DFT results

Formula  Space group  Case  Theory  Remark  Result
Ba2ScWO5N  I4mm  -  r²SCAN  -  elastic shear modulus 86 GPa; Young's modulus 213 GPa
triclinic SrY2Si3O10  P-1, No. 2  -  HSE06  -  theoretical bandgap 6.82 eV
Tl2Ba5Mn5(SO4)12  P2  gap: own, wavelength: 589, thickness: 500  r2SCAN+U with independent particles and r2SCAN+U's gap, where absorption reaches 1 per μm  1.23 eV above the gap  optical absorption edge taken at α = 1 μm⁻¹ 3.19 eV
triclinic NaGe28MoTe6Se24  P1, No. 1  -  r²SCAN  -  enthalpy of formation -0.16 eV per atom
monoclinic Ge3MoTe3O2F16  C2, No. 5  -  r²SCAN  -  high-frequency dielectric constant ε∞ (r2SCAN) 3.12
orthorhombic CaSn2Se5  Cmcm, No. 63  -  r2SCAN+rVV10  -  theoretical lowest direct bandgap 0.57 eV
Mg4ZnO5  C2/m  -  r2SCAN+rVV10  -  bulk modulus 175 GPa
monoclinic CsNb16Si4Te16  C2/m, No. 12  -  r2SCAN+rVV10  -  elastic shear modulus 16 GPa; Young's modulus 41 GPa
cubic Bi4Si3Se12(310) slab  I-43d, No. 220  -  r²SCAN  perhaps lowered by a distortion  surface energy γ 0.19 J/m2
K3Fe6Co18GeP14  Cmm2  -  r²SCAN  -  elastic shear modulus 61 GPa; Young's modulus 150 GPa
wurtzite BP  P63mc, No. 186  H in an interstitial position (H_i)  r2SCAN+rVV10, against HSE06's band edges  -  donor energy level below the bottom of the conduction band 0.91 eV; defect acceptor level above the valence band edge 0.78 eV; depth of the defect's deepest level from the nearer band edge 0.78 eV; H⁺ interstitial formation energy at the valence band edge 2.63 eV
M-DyTaO4  -  -  r2SCAN (on a learned potential's structures, which DFT didn't relax again where its forces were small, with any size correction from that potential's own relaxations)  -  Em (H_i, lowest-barrier path) 0.42 eV
triclinic Y4Bi4Sn6RuWO28  P1, No. 1  -  r2SCANh  -  theoretical band gap including spin-orbit coupling 1.17 eV; crystallographic density Dx 7.63 g/cm³
tetragonal Ba3Ga2O6(001) slab  I4/mmm, No. 139  -  r²SCAN  -  valence band maximum below the vacuum level 3.68 eV
tetragonal Ti4Al3Si  P4/mmm, No. 123  -  r²SCAN  -  cell volume per atom 15.5 Å³ per atom
NaCaZnSiC6  P3m1  -  r²SCAN  -  bulk modulus 94 GPa